Computed values

formula  case  theory  remark  result
the reaction W(N(CH3)2)* → W(CH3NCH2)* + H* on W(110)  -  r²SCAN+rVV10//rev-vdW-DF2  this method puts whole depositions too far uphill  ΔE of reaction with adsorbates at infinite separation -0.97 eV
the reaction SiHOCH3* → SiOCH3* + H* on Si-terminated HfSi(210) (axes b < c < a)  -  r²SCAN+rVV10//rev-vdW-DF2  not checked against measurements  ΔE of reaction with adsorbates at infinite separation 0.36 eV
Hf$_{2}$Si$_{2}$O$_{5}$N$_{2}$ in non-crystalline form  reaction Hf-N + HF → Hf-F + H-N of one molecule with one Hf-N bond, Hf–N 2.22 Å, one bond taken as typical, target Hf linked to 3 O and 4 N, outgoing N linked to 4 Hf at 94°/112°/113° to the bond  r²SCAN+rVV10  this method missed its lab check on reaction energies; a learned potential made the glass; other bonds change too; the search is unsure in glasses with a metal; the molecule splits at another bond first; the attacked bond doesn't fully break  ΔE$_{r}$ with respect to the isolated gas molecule and the empty glass host (exothermic if < 0) -0.77 eV
elementary step *SiH$_{4}$ + *Cl → *SiH$_{3}$ + *HCl on the Si-terminated (011) surface of PtSi (b < a < c setting)  -  r²SCAN+rVV10//rev-vdW-DF2  not checked against measurements  ΔE of reaction with adsorbates at infinite separation 0.66 eV
surface decomposition of SiI$_{3}$CH$_{3}$* to SiI$_{2}$CH$_{3}$* + I* on the Si termination of NbSi$_{2}$(10-12)  -  r²SCAN+rVV10//rev-vdW-DF2  not checked against measurements; an adsorbed state has a lower form, perhaps behind a barrier  ΔE of reaction with adsorbates at infinite separation -1.47 eV
hydroxylated (-111) surface of monoclinic ZrO$_{2}$, with 4.5 bridging OH groups per nm²  reaction O-H* + Si(nPr)(OMe)3 → O-Si(nPr)(OMe)2* + MeOH (Si(nPr)(OMe)3 = trimethoxy(propyl)silane), 1.33 nm² supercell  ωB97M-V//r²SCAN+rVV10  not checked against measurements  ΔE, separated reactants → adsorbed products -2.06 eV; net reaction energy with reactants and products at infinite separation -1.19 eV; reaction energy for desorption of the gaseous product 0.87 eV
reaction IrO(cod)* → Ir(cod)* + O* on Ir(111)  cod: 1,5-cyclooctadiene  r²SCAN+rVV10//rev-vdW-DF2  this method puts whole depositions too far uphill  ΔE of reaction with adsorbates at infinite separation -0.28 eV
Langmuir–Hinshelwood step W(OH)* + H* → W* + H$_{2}$O* on Si-terminated tetragonal WSi$_{2}$(112)  -  optB88-vdW//rev-vdW-DF2  this method puts whole depositions too far uphill  ΔE of reaction with adsorbates at infinite separation 2.19 eV
the reaction CH2C(N)NH* → CH2C(N)N* + H* on Ni/Si-terminated NiSi(111)  -  optB88-vdW//rev-vdW-DF2  not checked against measurements  ΔE of reaction with adsorbates at infinite separation 0.07 eV
bare Cu(111)  reaction HfCp(NMe2)3 → C11H22HfN3* + H* (by C-H scission; HfCp(NMe2)3 = (cyclopentadienyl)tris(dimethylamido)hafnium) at a full inhibitor layer of 1,3-dimethylimidazol-2-ylidene (bound by IMe → C5H7N2* + ½ H2; 3.4 per nm²), less one molecule per cell,, 1.48 nm² cell  rev-vdW-DF2//r²SCAN+rVV10  not checked against measurements; a product has no bond to the surface, and might desorb; the inhibitors move aside, over an unknown barrier  ΔE, separated reactants → adsorbed products 0.64 eV
clean Si$_{0.75}$Ge$_{0.25}$(001)-(2×1), coherently strained to the Si lattice constant (−1.0%)  reaction C (adatom) + Si (top layer) → C (top layer) + Si (adatom) (an adatom's exchange into the top layer), 2.36 nm² surface cell  rev-vdW-DF2//r²SCAN+rVV10  not checked against measurements; one random arrangement of the alloy  reaction energy ΔE -0.27 eV
OH-terminated amorphous TiO$_{2}$ (4.1 OH nm⁻²)  reaction C4H9S* → C4H8 + S* + H* at a full inhibitor layer of butanethiol (bound by BuSH + OH* → C4H9S* + H2O; 2.7 per nm²), 1.46 nm² supercell  optB88-vdW//r²SCAN+rVV10  r2SCAN+rVV10 missed its lab check on layers' densities and losses; one patch of a glass that a learned potential made; other bonds change too  reaction energy to the adsorbed products 1.17 eV; ΔE$_{rxn}$ to the separated products 1.96 eV; reaction energy for desorption of the gaseous product 0.80 eV
N loss from adsorbed MoNCl$_{4}$ to give MoCl$_{4}$* and N* on β-Mo$_{2}$N(001) with Mo/N termination  -  RPBE//rev-vdW-DF2  this method puts whole depositions too far uphill  ΔE of reaction with adsorbates at infinite separation -0.52 eV
surface decomposition of SiH$_{2}$I$_{2}$* to SiH$_{2}$I* + I* on the Si termination of Mo$_{3}$Si(110)  -  optB88-vdW//rev-vdW-DF2  not checked against measurements  ΔE of reaction with adsorbates at infinite separation -0.37 eV
bare (110) face of molybdenum  reaction Hf(OtBu)4 → Hf(OtBu)3* + OtBu* (Hf(OtBu)4 = tetrakis(tert-butoxo)hafnium), 1.54 nm² supercell  RPBE//r²SCAN+rVV10  not checked against measurements  annealed-surface reaction energy, separated reactants to adsorbed products 0.78 eV
reaction SiH2N(C(CH3)(NCH3))(CH3)* → SiHN(C(CH3)(NCH3))(CH3)* + H* on Sc/Si-terminated ScSi(010) (axes c < a < b)  -  rev-vdW-DF2  not checked against measurements; the program warned about an electronic state  ΔE of reaction with adsorbates at infinite separation -0.26 eV
reaction Rh(C2H4)2(Cp)* → Rh(C2H4)(Cp)* + C2H4* on Al/Rh-terminated RhAl(110)  -  r²SCAN+rVV10//rev-vdW-DF2  this method puts whole depositions too far uphill  ΔE of reaction with adsorbates at infinite separation -1.73 eV
the reaction Ni(CH2CHCH2)* → Ni* + CH2CHCH2* on Si-terminated NiSi2(111)  -  optB88-vdW//rev-vdW-DF2  this method puts whole depositions too far uphill  ΔE of reaction with adsorbates at infinite separation 0.24 eV
dissociation of adsorbed CHC to adsorbed CH and C on the Si termination of IrSi(011) (cell with b < a < c)  -  RPBE//rev-vdW-DF2  not checked against measurements  ΔE of reaction with adsorbates at infinite separation 1.55 eV
the reaction Ru(Me-amd)2* + O* → Ru(CH3NC(CH3)NCH2)(Me-amd)* + OH* on Ru(0001)  Me-amd: N,N'-dimethylacetamidinate  rev-vdW-DF2  this method puts whole depositions too far uphill  ΔE of reaction with adsorbates at infinite separation 0.30 eV
the reaction Co(NO)* → Co* + NO* on Si-terminated CoSi2(111) precovered with 2.7 Co per nm²  1.12 nm² cell  RPBE//rev-vdW-DF2  this method puts whole depositions too far uphill; the program warned about an electronic state  ΔE of reaction with adsorbates at infinite separation -0.08 eV
the reaction CHNH2* → NH2* + CH* on Mo/Si-terminated tetragonal MoSi2(110)  -  r²SCAN+rVV10//rev-vdW-DF2  not checked against measurements  ΔE of reaction with adsorbates at infinite separation -1.60 eV
OH-terminated amorphous HfO$_{2}$ (6.7 OH nm⁻²)  reaction O-H* + Hf(MeCp)2Me(OMe) → O-Hf(MeCp)2(OMe)* + CH4 (Hf(MeCp)2Me(OMe) = methoxo(methyl)bis(methylcyclopentadienyl)hafnium) at a full inhibitor layer of acetylacetone (enol) (bound by Hacac + OH* → C5H7O2* + H2O; 3.3 per nm²), 1.19 nm² supercell  HSE06-D3(BJ)//r²SCAN+rVV10  not checked against measurements; a surface atom is drawn up, over an unknown barrier; one patch of a glass that a learned potential made  ΔE, separated reactants → adsorbed products 0.17 eV
amorphous Si$_{3}$N$_{4}$ surface with 4.3 NH$_{2}$ nm⁻² and 4.3 NH nm⁻²  reaction [C2H3O2]* + WF6 → F* + [C2H3O2]WF5 at a full inhibitor layer of acetic acid (bound by AcOH + NH2* → C2H3O2* + NH3; 4.3 per nm²), less one molecule per cell,, 1.16 nm² supercell  r²SCAN+rVV10  not checked against measurements; its edge-sharing tetrahedra may be unusually reactive; one patch of a glass that a learned potential made; the by-product is still bonded; the slab has a lower form  ΔE (separated reactants → intermediate with by-product still attached) -0.94 eV
OH-terminated amorphous SiO$_{2}$ (4.1 OH nm⁻²)  reaction [CHO2]* + Mo(CO)6 → [CHO2]Mo(CO)5* + CO at a full inhibitor layer of HCOOH (bound by HCOOH + OH* → CHO2* + H2O; 4.1 per nm²), 1.45 nm² supercell  r²SCAN+rVV10  not checked against measurements; one patch of a glass that a learned potential made; the slab has a lower form  ΔE, separated reactants → adsorbed products 0.28 eV; net reaction energy with reactants and products at infinite separation 0.49 eV
surface reaction HCHO_ads → CH$_{2}$_ads + O_ads on single-crystal Rh(211)  -  r²SCAN+rVV10//rev-vdW-DF2  not checked against measurements; the slab's lower magnetic state isn't used  ΔE of reaction with adsorbates at infinite separation -0.32 eV
bond scission in adsorbed SiH$_{2}$ yielding SiH* + H* on the Si/Ti-terminated (131) plane of the C54 polymorph of TiSi$_{2}$ (Miller indices for a < b < c)  -  r²SCAN+rVV10//rev-vdW-DF2  not checked against measurements  ΔE of reaction with adsorbates at infinite separation 0.13 eV
the reaction CH3CHCH2* → CH2CHCH2* + H* on Al/Co-terminated CoAl(110)  -  r²SCAN+rVV10//rev-vdW-DF2  not checked against measurements; the slab's lower magnetic state isn't used  ΔE of reaction with adsorbates at infinite separation -0.21 eV
adsorbate-free Si(001)-(2×1) strained biaxially by +3.0% in the surface plane  reaction Te (adatom) + Si (top layer) → Te (top layer) + Si (adatom) (an adatom's exchange into the top layer), 2.51 nm² surface cell  HSE06-D3(BJ)//r²SCAN+rVV10  not checked against measurements; a bare dimer is flat rather than buckled in some state; on this stretched face a flat dimer may be lower  reaction energy ΔE 0.58 eV; reaction energy to the product at the most stable site found 0.41 eV
bare TiN(100)  reaction Si2Cl6 → SiCl3* + SiCl3*, 1.16 nm² cell  RPBE//r²SCAN+rVV10  not checked against measurements  annealed-surface reaction energy, separated reactants to adsorbed products -0.57 eV
amorphous silicon oxycarbide with 9% C and no H (modelled as Si42C10O64)  reaction Si-C + NH3 → Si-NH2 + H-C of one molecule with one Si-C bond, at one 1.89 Å bond picked as typical, with the attacked Si bonded to 3 O and 1 C, and the leaving C to 4 Si at angles of 107°, 114° and 117° to the bond  PBE0-D3(BJ) on r²SCAN+rVV10 geometries  the same calculation in r2SCAN+rVV10 missed its lab check on reaction energies; the glass is a bond-switching model  ΔE$_{r}$ with respect to the isolated gas molecule and the empty glass host (exothermic if < 0) 1.66 eV
a-SiC:H with 42 at.% H (modeled as Si$_{40}$C$_{44}$H$_{60}$)  reaction Si-H + HF → Si-F + H2 of one molecule with one Si-H bond, one site selected as typical, initial bond length 1.51 Å, attacked Si linked to 1 H and 3 C, leaving-group H to 1 Si  PBE0-D3(BJ) on r²SCAN+rVV10 geometries  the same calculation in r2SCAN+rVV10 missed its lab check on reaction energies; the glass is a bond-switching model  ΔE$_{r}$ (free gas + empty glass → reacted glass + free gaseous byproduct, < 0 if favorable) -1.16 eV